DFT results

Compound  Space group  Case  Theory  Result
YScV2O8  I-4  -  r2SCAN+D3(BJ)  volume 11.0 Å3/atom
La2CdCuSi2  P-6m2  -  vdW-DF-cx  theoretical bandgap energy 0.00 eV
HfZrCSi  Pmn2_1  -  DFT (PBEsol)  K0 73 GPa
MgAs2O6  C2/m  -  HSE06 hybrid DFT  K0 53 GPa
B2NP  R3m  +1.5% biaxial strain in (0001), no Poisson relaxation  HISS  theoretical bandgap energy 1.68 eV
SiGe  P-3m1  -  r2SCAN meta-GGA  speed of sound (longitudinal, polycrystalline) 6.551 km s⁻¹; vt (polycrystal) 4.005 km s⁻¹; ΘD (elastic) 474.7 K
Ga5AlPN5  P3m1  -  r2SCAN meta-GGA  density 5.293 g/cm^3; mean nearest-neighbour distance 1.969 Å; cell length a 3.266 Å; cell length c 16.19 Å; average of the 4 shortest interatomic distances from the N site 1.969 Å
LaMgAsO  P4/nmm  -  DD-RSH-CAM  theoretical direct band gap 2.132 eV